First-principles data

Na12Au2CuAgO8 (space group Amm2) by PBE -> average distance from Ag to its 2 nearest neighbors 2.025 angstrom
Li2Na5AgO4 (space group C2/m) by PBE -> average distance from Ag to its 2 nearest neighbors 2.032 angstrom, average distance from Na to its 2 nearest neighbors 2.242 angstrom
Cs4AgAu3O4 (space group Fmm2) by PBEsol -> average distance from Ag to its 2 nearest neighbors 2.050 angstrom